Simulation summary

Mo(110) (clean surface), Si atom (in C2H6Si; bonded to 2 C, and to 3 Mo of the surface) of the adsorbed product of the step SiMe3* → SiMe2* + Me* (earlier: SiMe3(NMe2) dissociates at its bond to NMe2), coverage 0.89 per nm² / RPBE ΔSCF on r2SCAN+rVV10 geometries (remark: not checked against measurements; the product may have lower forms) / core-level Si 2p3/2 binding-energy shift (relative to Si bonded to N and 3 C in gaseous SiMe3(NMe2), after adding the adsorbate-free surface's work function) -2.05 eV
OH⁻-mediated Ga–P bond scission in the GaP model cluster Ga(OH)2(H2O)-PH2 in water, no further explicit waters, etchant at 1 mol/L, an alternative to the lowest path found, hydrolysis / ωB97M-V/SMD//B3LYP-D4 (remark: this method missed its lab check; the metal has fewer neighbors than in many solids, so may react far more easily than its film; the metal may hold too few waters; with so few waters the separated reactants lie too high, so the etchant seems too reactive; ωB97M-V's barriers on metals are below measured ones) / ΔG‡ at 25 °C (maximum rise in G from the reactants or any prior minimum) 125.5 kJ/mol
Ru-on-Ru(10-15) thermal ALD (precursor: Ru(acac)2(CO)2, first co-reactant: O3, second co-reactant: H2), doses: 10 Pa for 2 s then 100 Pa for 10 s then 100 Pa for 10 s, with 5 s purges, acac: acetylacetonate / a mean-field microkinetic model on rev-vdW-DF2 (worse than guessing on published processes) (remark: this model missed its lab check; every site acts as a step edge in the model; the precursor already loosens a ligand as it lands; the model has no sink for the precursor's carbon, so any that stays limits growth; no sign that the precursor is stable; the precursor may go on decomposing, so the real window may end far lower; the film may be impure) / top of the ALD temperature window over a 50 to 400 °C sweep 400 °C
In-Ga-O in the amorphous phase (In:Ga at. ratio 1:1), Ga atom (with a share of the trapped electrons; neighbours O at 1.84, 1.94 and 2.07 Å; nearest metal Ga at 2.45 Å; 1.44 Å from the defect) at an O vacancy (charge 0; the missing O was bonded to 1 In and 2 Ga; nearest metals Ga at 1.4 Å, Ga at 1.6 Å, In at 2.6 Å, In at 3.8 Å and In at 3.9 Å) / r²SCAN (remark: such values missed their lab check; a learned potential made the glass) / nuclear quadrupole coupling constant C_Q of ⁷¹Ga -38.7 MHz / EFG tensor asymmetry 0.59